At the MS-B86bl level, a neutral Te vacancy defect (Vac(Te)) in Cd2HgSe2Te (Cm) (36-atom cell, from the pure elements) (remark: doubtful: it includes the strain energy of another functional's geometry) shows a ΔEf of 1.50 eV. At the HSE06 level, a neutral Zr vacancy in a sheet of Zr2TaSe6 (36-atom cell, from the pure elements) (remark: doubtful: it includes the strain energy of another functional's geometry) shows a ΔEf of 4.01 eV. At the HSE06 level, a neutral La vacancy defect (Vac(La)) in La-Sc-Zn compound LaSc2Zn (P4/mmm) (32-atom cell, from the pure elements) (remark: doubtful: it includes the strain energy of another functional's geometry) shows a ΔEf of 1.57 eV. At the BEEF-vdW level, a neutral Al vacancy defect (Vac(Al)) in indium aluminum phosphide In2AlP3 (P2_1) (24-atom cell, from the pure elements) (remark: doubtful: it includes the strain energy of another functional's geometry) shows a ΔEf of 3.76 eV. At the AM05 level, a neutral Cu-on-Pd antisite defect (Cu(Pd)) in Pd-Cu-Al compound PdCuAl2 (P4/mmm) (32-atom cell, from the pure elements) (remark: doubtful: it includes the strain energy of another functional's geometry) shows a ΔEf of 1.50 eV. At the HSE06 level, a neutral O vacancy (site 1 of 3) in RbO4Br (Pnma) (48-atom cell, from the pure elements) shows a ΔEf of -0.57 eV. According to r²SCAN+D3(BJ), a neutral Ga vacancy defect (Vac(Ga)) in tantalum gallium boride Ta5GaB2 (Fmmm) (32-atom cell, from the pure elements) has a ΔEf of 4.45 eV. According to r²SCAN+SOC, a neutral native Se interstitial (Se(i)) in Cd8Se7Te (Pm) (32-atom cell, from the pure elements) (remark: doubtful: it includes the strain energy of another functional's geometry) has a ΔEf of 1.35 eV. At the PET-OMat-S (machine-learned potential) level, a neutral Hf vacancy defect (Vac(Hf)) in Hf-Au-Ag compound HfAuAg (P4/nmm) (24-atom cell, from the pure elements) shows a ΔEf of 3.04 eV. According to r2SCAN, a neutral Al-on-Sc antisite defect (Al(Sc)) in Mg-Sc-Al compound MgSc2Al9 (P4/mmm) (48-atom cell, from the pure elements) has a ΔEf of 2.43 eV. At the r2SCAN level, a neutral In vacancy (site 3 of 4) in In4Al4P7As (Pm) (32-atom cell, from the pure elements) shows a ΔEf of 4.10 eV. According to PBEsol, a neutral As-on-In antisite in InAl5As6 (C2) (48-atom cell, from the pure elements) has a ΔEf of 1.62 eV.